Task: estimate the GGA-PBEsol result for half-Heusler CoZrAs (+2.4% equibiaxial strain in (001)).
Answer: average volume per atom 17 Å³/atom

Q: What does WC give for SrAg2PbS4 [I-42m]?
A: The average volume per atom is 23 Å³/atom.

Q: What does HSE12 give for AuFe$_2$C [C2/m] (remark: doubtful)?
A: The average volume per atom is 13 Å³/atom.

Q: What does PBEsol+D3 give for In$_2$Cd$_3$O$_6$ [R3m]?
A: The average volume per atom is 15 Å³/atom.